{"formula": "ordered ZnS0.8Se0.2", "sg": "R3m, rhombohedral", "xc": "r²SCAN", "static dielectric constant": 8.8}
{"formula": "BiBa6Sb2Br3", "sg": "C2/m, monoclinic", "xc": "GGA-PBEsol", "remark": "doubtful", "static dielectric constant": 16.7}
{"formula": "Al2NP", "sg": "P3m1", "case": "at 7.5 GPa", "xc": "r2SCAN+D3(BJ)", "average volume per atom [Å^3/atom]": 14.1}
{"formula": "SrMgNF", "sg": "R3m, rhombohedral", "xc": "r²SCAN", "theoretical band gap Eg [eV]": 1.71}
{"formula": "Au3Ag2", "sg": "C2/m", "xc": "EAM (force field)", "VRH shear modulus G [GPa]": 32.78, "aggregate Young's modulus Y (VRH) [GPa]": 91.31, "polycrystalline Poisson's ratio ν (Hill average)": 0.393, "longitudinal sound speed in the polycrystalline material [km/s]": 3.414, "polycrystalline shear wave velocity [km/s]": 1.433, "Debye temperature ΘD from the average sound velocity [K]": 188.4}
{"formula": "AuAgRbKCs2P2", "sg": "P1, triclinic", "xc": "GGA-PBEsol", "compression modulus [GPa]": 22}
{"formula": "SnAgTa6", "sg": "Pm-3, cubic", "xc": "SevenNet-0 (machine-learned potential)", "remark": "doubtful: the cell is unstable against strain in DFT", "longitudinal sound speed in the polycrystalline material [km/s]": 4.318, "polycrystalline shear wave velocity [km/s]": 1.880, "Debye temperature ΘD from the average sound velocity [K]": 238.4}
{"formula": "wurtzite-derived Mg2SbN3", "case": "-1.6% uniaxial strain along [001]", "xc": "r²SCAN", "lattice parameter a [angstrom]": 10.30, "lattice constant b [angstrom]": 5.918, "c [angstrom]": 5.271, "theoretical density [g/cm³]": 4.390, "mean nearest-neighbour (NN) spacing [angstrom]": 2.006, "shortest N–neighbor distance in the first coordination shell [angstrom]": 1.954}
{"formula": "NbLaO4", "sg": "F-43m, cubic", "xc": "r2SCAN+D3(BJ)-ATM", "heat of formation [eV/atom]": -3.07}
{"formula": "ZrAl3-type InPd3", "case": "+1% biaxial strain in the (100) plane", "xc": "r²SCAN", "theoretical band gap Eg [eV]": 0.00}
{"formula": "BiCuSrTe3", "sg": "P21/m, monoclinic", "xc": "r²SCAN", "average volume per atom [Å^3/atom]": 32.2}
{"formula": "VCdCaO4", "sg": "Cm, monoclinic", "xc": "r²SCAN", "total magnetic moment per atom [μ_B/atom]": 0.14}
{"formula": "RhGaLi2O4", "sg": "P2/m, monoclinic", "xc": "r²SCAN", "remark": "without LO-TO splitting", "top zone-centre optical mode [cm⁻¹]": 576}
{"formula": "Be2SSe", "sg": "P-4m2", "case": "at 1.5 GPa", "xc": "HSE", "theoretical minimum direct band gap [eV]": 3.589}
{"formula": "Ag3Au", "sg": "P63/mmc, hexagonal", "xc": "r²SCAN", "heat of formation [eV/atom]": -0.05}
{"formula": "In2MgSe4", "sg": "P-42m, tetragonal", "xc": "BLYP", "heat of formation [eV/atom]": -0.83}